Calculated properties

Formula; Theory; Remark; Log10 of the forward rate constant in s⁻¹ (200 °C); Log10 of the forward rate constant in s⁻¹ (300 °C); Log10 of the forward rate constant in s⁻¹ (400 °C); Log10 of the backward rate constant in s⁻¹ (300 °C, per site at unit coverages)
the reaction CH3CH(CH3)O* → CH3C(CH3)O* + H* on N/Ti-terminated TiN(100); harmonic transition-state theory on optB88-vdW//rev-vdW-DF2; the same calculation in rev-vdW-DF2 missed its lab check on barriers; 0.9; 3.2; 4.7; 13.0